hexagonal Laves phase LuOs2, r2SCAN structure by HSE06 + Boltzmann transport with a constant mean free path (remark: the same calculation in r2SCAN missed its lab check; a component's sign depends on the scattering that is assumed; so anisotropic that a polycrystal's value can lie far from the mean) → ordinary low-field Hall coefficient R_H for B ∥ a at 295 K (negative for electrons) 1.09 ×10⁻¹⁰ m³/C, 295 K low-field ordinary Hall coefficient (B along c, electrons negative, holes positive) -1.30 ×10⁻¹⁰ m³/C, orientationally averaged weak-field ordinary Hall coefficient at 295 K 0.293 ×10⁻¹⁰ m³/C
InGaZnO4 in the amorphous state, O atom (bonded to 1 Ga and 2 Zn at 1.83 to 1.93 Å), defect-free, quenched sample 6 by HSE06 on r2SCAN geometries (remark: such values missed their lab check; a learned potential made the glass) → oxygen-17 quadrupolar coupling C_Q 2.85 MHz
MeSH adsorbed on fluorinated α-Al2O3(0001), with 15.3 bridging F per nm², coverage 0.73 per nm², intact by ωB97M-V//r2SCAN+rVV10 (remark: not checked against measurements) → E_slab+ads − E_slab − E_ads,free -0.25 eV
gaseous RuO3F2, name: difluorotrioxoruthenium by ωB97M-V without VV10//ωB97X-D3(BJ) (remark: spin-contaminated) → total dipole moment 0.48 D
*Al(CH3O)I2 → *Al(CH3O)I + *I on Al3Ta(110) (Al-terminated) by rev-vdW-DF2 (remark: this method puts whole depositions too far uphill) → Δ_rE for separately adsorbed species 0.47 eV
transformation of HCl plus SiH(SiH3)3 into H2 plus SiCl(SiH3)3 under aqueous conditions, undissociated molecules at 1 mol/L in pure water, no explicit solvent by ωB97M-V/C-PCM//B3LYP-D4 (remark: checked against only a few measurements) → Gibbs free energy of reaction at 25 °C -57.4 kJ/mol
methylated a-SiO2 representing SiOCH, with surface densities of 2.8 nm⁻² for Si-CH3 and 1.4 nm⁻² for OH, reaction O-H* + MoCp2H2 → O-MoH(C5H5)2* + H2 (MoCp2H2 = bis(cyclopentadienyl)dihydridomolybdenum), 1.45 nm² cell, gas at 10 Pa by transition-state theory on HSE06-D3(BJ)//r2SCAN+rVV10 (remark: r2SCAN+rVV10 missed its lab check on sticking probabilities; one patch of a glass that a learned potential made; the slab may have a lower form; with estimated vibrations) → activation energy of the reaction from the adsorbed state, from the local Arrhenius slope at 250 °C 2.04 eV, log10(k/s⁻¹) from the adsorbed state at 250 °C -7.3, log10 of the reverse rate constant in s⁻¹ at 250 °C -3.4, log10 of the reaction probability at 250 °C -15.9
gas-phase dissociative ionization e⁻ + Ru(acac)2 → Ru(acac)⁺ + acac + 2 e⁻, acac: acetylacetonato by B2GP-PLYP-D3(BJ)//ωB97X-D3(BJ) (remark: not checked against measurements) → E_th (thermochemical, 0 K) 11.18 eV